Calculated properties

According to PBEsol on HSE06 geometries, a nearest-neighbor H_i–Al_Zr pair in ordered Hf0.5Zr0.5O2 in Pc, #7 (polar orthorhombic phase, Hf and Zr in alternate (001) planes, charge -1, spin 1/2, about C1 symmetry, nucleus: Zr with 7 O at 2.06 to 2.28 Å, 3.47 Å from the atom with the most spin) (remark: hardly checked against measurements for such a metal; this charge is never the stable one; much of the isotropic part may be the PAW potential's error; the isotropic part is numerically unsure by about 3 MHz; the orbital term is left out, and may be large; the isotropic part lacks core polarization) has a ⁹¹Zr isotropic hyperfine coupling constant of 11.4 MHz.

At the r2SCAN+rVV10//rev-vdW-DF2 level, bond cleavage in N2H4* to yield NH2NH* and H* on Ru(10-15) with an acetylacetonate adlayer of 1.8 ligands nm⁻² (1.69 nm² cell, acac: acetylacetonate) (remark: the same calculation in rev-vdW-DF2 missed its lab check on clean surfaces' barriers) shows an E_a from the adsorbed reactant of 0.92 eV and a reverse activation barrier from the separately adsorbed products of 1.16 eV.

According to r2SCAN on HSE06 geometries, C on Si's site next to Ge on Si's site in β-Si3N4 in P63/m (charge +1, spin 1/2, about C1 symmetry, nucleus: N with 3 Si at 1.74 to 1.75 Å, 2.79 Å from the atom with the most spin) has an e²Qq/h (¹⁴N) of -1.82 MHz and a Voronoi spin population of the atom of 0.070 electrons.

According to r2SCAN, germanium-doped InSb (F-43m) with a dopant concentration of 4.5×10²⁰ atoms/cm³ (3.12% of the indium replaced) (regular array of uncharged dopant atoms, r2SCAN+rVV10-optimized cell of the undoped host, spin-orbit effects omitted) (remark: the same calculation in HSE06 missed its lab check) has a rigid-band blue shift of the absorption edge of the undoped host at the same electron density of 1.016 eV, a m*_e,opt of the undoped host in the RBA at matched carrier density of 0.181 m0 and an unscreened plasmon energy of the undoped host at matched electron density in the rigid-band approximation (RBA) of 1.86 eV.

According to LAK with a full core hole on r2SCAN geometries, an O atom (neighbours Ga at 1.86 Å (which has 4 O), Ga at 2.09 Å (6 O), In at 2.19 Å (6 O), In at 2.40 Å (6 O)) in amorphous In-Ga oxide (In:Ga = 3:1) (defect-free, quenched sample 6, rearranged to a lower form, 1 eV broadening, energy scale calibrated to ZnO's measured peak) (remark: such values missed their lab check; a learned potential made the glass) has an O K-edge XANES peak energy (peak 5 of 6) of 541.7 eV and an O K-edge XANES peak energy (peak 6 of 6) of 546.4 eV.

According to PBEsol, a nearest-neighbor Si_Ge–Ga_Ge pair in diamond-cubic germanium (at the measured lattice, charge -1, C3v symmetry, local vibrational mode: the 2nd highest of 2, 2-fold degenerate) has a harmonic vibrational frequency (64-site supercell, single k-point) of 377 1/cm.

At the HSE06 level, B on C's site next to a vacancy of Si in 4H-SiC in P63mc (on the hexagonal site of Si and the quasi-cubic site of C, net spin 1 μB at charge +2 and 0 μB at charge +1, in a metastable form at charge +1) (remark: it has rearranged away from the named sites; a lower state was found; one charge is never the lowest (negative U); the same atoms are lower as another defect; such barriers missed their lab check, and real ones can be far lower) shows a classical electron trapping barrier from configuration-coordinate potential energy curves, defect charge +2 before capture of 1.74 eV, an electron capture barrier from Marcus theory (initial charge state +2) of 1.70 eV, a hole capture barrier E_b (classical, CCD, initial charge state q = +1) of 1.58 eV and a hole capture barrier from Marcus theory (initial charge state +1) of 0.76 eV.

According to r2SCAN on HSE06 geometries, a nearest-neighbor Zn_Sn–N_O pair in rutile tin dioxide in P4_2/mnm, #136 (charge 0, spin 1/2, about C1 symmetry, nucleus: Sn with 5 O at 2.03 to 2.08 Å and 1 N at 2.17 Å, 2.17 Å from the atom with the most spin) has a Voronoi spin population of the atom of -0.004 electrons.

At the r2SCAN with semicore states level, an O atom (bonded to 3 In at 2.09 to 2.13 Å) (the lower in coupling of 2 such) in amorphous ternary oxide containing indium and zinc in a mole ratio of 5 to 1 (melt-quench model no. 6, without defects) (remark: such values missed their lab check; a learned potential made the glass) shows a C_Q(¹⁷O) of 3.50 MHz.

According to DD-r2SCAN, a nearest-neighbor H_i–W_Hf pair in m-hafnium oxide (spin-polarized, total moment 2 μB at charge state -1 and 1 μB at charge state -2, not the lowest-energy structure but a metastable one at charge state -1) has a (-2/-1) double acceptor level above the valence band of 5.53 eV and a (-2/-1) double acceptor level below the conduction band of 1.05 eV.

At the r2SCAN ΔSCF on r2SCAN+rVV10 geometries level, a surface O atom (bonded to H and Zn, and to Al of the adsorbate; 0.2 Å above the adsorbate-free surface's top heavy atom) beside the adsorbed product of the step O-H* + AlMe2(OiPr) → O-AlMe(OiPr)* + CH4 on hydroxylated wurtzite ZnO(10-10) with 3.0 terminal OH, 3.0 bridging OH and 3.0 H2O per nm² (at a coverage of 0.75/nm²) (remark: its lab check passed, but had no case like this; the product may have lower forms) shows a BE(O 1s) relative to E_vac of the surface prior to adsorption (single-line experimental calibration) of 537.31 eV, an O 1s BE shift from the substrate signal of 2.36 eV, an initial-state component of the O 1s binding energy shift with respect to the substrate line of 0.58 eV and a relaxation contribution to the O 1s chemical shift with respect to the substrate peak of 1.78 eV.

At the HSE06 ΔSCF on r2SCAN geometries level, a nearest-neighbor Ta_Zr–Ga_Zr pair in monoclinic zirconia in P2_1/c, #14 (charge 0, atom: O with 1 Ga at 2.02 Å, 1 Ta at 2.05 Å and 1 Zr at 2.13 Å, 2.0 Å from the defect) (remark: such values missed their lab check) shows an oxygen 1s core-electron binding energy minus its value at the same site in the defect-free lattice of 0.12 eV and an O 1s binding energy minus its site-averaged value in the defect-free lattice of -0.13 eV.